Computed values

formula; symmetry; functional; permittivity at 633 nm (ε1); permittivity at 633 nm (ε2)
La4RhSe2S; P2/m; r2SCAN+rVV10; 3.4; 6.7
La3Zn2Ga4; C2/m; r2SCAN; 4.8; 16